{"formula": "tetragonal Pb4SSe4Zn", "sg": "I4mm", "xc": "GGA-PBE", "harmonic average of the effective mass of holes over crystal directions [m0]": 0.268}
{"formula": "orthorhombic ordered Ti0.5Hf0.5O2", "sg": "Cmmm", "case": "(001)-plane biaxial strain: +1.6%, cell clamped out of plane", "xc": "GGA-PBEsol", "harmonic average of the effective mass of holes over crystal directions [m0]": 2.235, "E(ε) − E(0) [meV atom⁻¹]": 7.935, "average in-plane stress (σxx + σyy)/2 (tensile > 0) [GPa]": 7.052}
{"formula": "tetragonal Ba2O6ScTa", "sg": "P4/mmm", "xc": "LDA", "harmonic average of the effective mass of holes over crystal directions [m0]": 1.605}
{"formula": "NaFeSn2O6", "sg": "C2/c", "case": "+1.6% biaxial strain in the (001) plane", "xc": "r²SCAN", "remark": "not the ground state; doubtful", "harmonic average of the effective mass of holes over crystal directions [m0]": 7.450}
{"formula": "NaBBr4", "sg": "Cmcm", "xc": "GGA-PBEsol", "harmonic average of the effective mass of holes over crystal directions [m0]": 2.173}
{"formula": "trigonal Bi3GeSbTe7", "sg": "P3m1", "case": "-1.5% equibiaxial strain in (0001)", "xc": "LDA", "harmonic average of the effective mass of holes over crystal directions [m0]": 0.079}
{"formula": "triclinic Al5As4GaSb2", "sg": "P1", "case": "(100)-plane biaxial strain: +2%, cell clamped out of plane", "xc": "GGA-PBE", "remark": "doubtful", "harmonic average of the effective mass of holes over crystal directions [m0]": 0.146}
{"formula": "rhombohedral Li2O6TaV", "sg": "R3", "case": "+2% axial strain in the [0001] direction", "xc": "GGA-PBE", "harmonic average of the effective mass of holes over crystal directions [m0]": 2.197, "E(ε) − E(0) [meV atom⁻¹]": 2.254, "uniaxial normal stress (compression negative) [GPa]": 3.653}
{"formula": "tetragonal aluminum orthophosphate", "sg": "I-4", "xc": "revPBE", "harmonic average of the effective mass of holes over crystal directions [m0]": 3.981}
{"formula": "monoclinic HfO6Se2", "sg": "P2_1/c", "xc": "GGA-PBE", "remark": "doubtful", "harmonic average of the effective mass of holes over crystal directions [m0]": 4.425}
{"formula": "LiBiTe2", "sg": "R3m", "xc": "GGA-PBEsol", "harmonic average of the effective mass of holes over crystal directions [m0]": 0.285}
{"formula": "orthorhombic AlBN2", "sg": "Amm2", "case": "at a pressure of 1.5 GPa", "xc": "rVV10", "harmonic average of the effective mass of holes over crystal directions [m0]": 1.614}
{"formula": "tetragonal AlGa2N4Y", "sg": "I-4", "case": "+0.8% axial strain in the [001] direction", "xc": "mBJ", "harmonic average of the effective mass of holes over crystal directions [m0]": 2.012}
{"formula": "monoclinic B4N3P", "sg": "Cm", "case": "(001)-plane biaxial strain: +1.5%, cell clamped out of plane", "xc": "GGA-PBE", "harmonic average of the effective mass of holes over crystal directions [m0]": 0.380, "E(ε) − E(0) [meV atom⁻¹]": 7.059, "average in-plane stress (σxx + σyy)/2 (tensile > 0) [GPa]": 9.833}
{"formula": "CsCl-type CsBr", "sg": "Pm-3m", "case": "at 1 GPa", "xc": "LDA", "remark": "doubtful", "harmonic average of the effective mass of holes over crystal directions [m0]": 0.994}
{"formula": "orthorhombic titanium orthosilicate", "sg": "Cmmm", "xc": "GGA-PBEsol", "harmonic average of the effective mass of holes over crystal directions [m0]": 1.837}
{"formula": "CuI", "sg": "P3m1", "case": "+1% biaxial strain in the (0001) plane", "measured": "unstrained CuI (F-43m): hole mass = 1.4 m_e (from emission band temperature shift, exciton-electron collision emission)", "xc": "PBE+D3", "harmonic average of the effective mass of holes over crystal directions [m0]": 0.708}
{"formula": "alpha-disodium disulfide", "case": "uniaxially strained by +3% along [11-20], zero transverse strain", "xc": "GGA-PBEsol", "harmonic average of the effective mass of holes over crystal directions [m0]": 1.001, "E(ε) − E(0) [meV atom⁻¹]": 2.441, "uniaxial normal stress (compression negative) [GPa]": 1.529}
{"formula": "tetragonal O9Pb3SnTi2", "sg": "P4mm", "xc": "GGA-PBEsol", "harmonic average of the effective mass of holes over crystal directions [m0]": 0.574}
{"formula": "tetragonal O6Pb2SnZr", "sg": "P4/mmm", "xc": "GGA-PBE", "harmonic average of the effective mass of holes over crystal directions [m0]": 1.665}
{"formula": "HfTiZr2O8", "sg": "P-42m", "case": "+3% uniaxial strain along [001], other dimensions held", "xc": "GGA-PBE", "remark": "doubtful", "harmonic average of the effective mass of holes over crystal directions [m0]": 2.886}
{"formula": "hexagonal diamond elemental silicon", "case": "+0.5% equibiaxial strain in (10-10)", "measured": "unstrained Si (Fd-3m): hole mass = 0.49 m_e (300 K)", "xc": "SCC-DFTB (tight binding)", "harmonic average of the effective mass of holes over crystal directions [m0]": 0.202, "E(ε) − E(0) [meV atom⁻¹]": 0.674, "average in-plane stress (σxx + σyy)/2 (tensile > 0) [GPa]": 1.054}
{"formula": "monoclinic MoSSe3W", "sg": "Cm", "case": "-0.8% equibiaxial strain in (100)", "xc": "PBE+D3(BJ)", "harmonic average of the effective mass of holes over crystal directions [m0]": 0.905, "E(ε) − E(0) [meV atom⁻¹]": 1.896, "average in-plane stress (σxx + σyy)/2 (tensile > 0) [GPa]": -1.993}
{"formula": "HfZr3O8", "sg": "Amm2", "case": "-3% biaxial strain in the (001) plane, other dimensions held", "xc": "GGA-PBEsol", "remark": "doubtful", "harmonic average of the effective mass of holes over crystal directions [m0]": 1.171}